## orthorhombic Al2Ru2Co (space group Imm2)
PBEsol results
computed band gap: 0.00 eV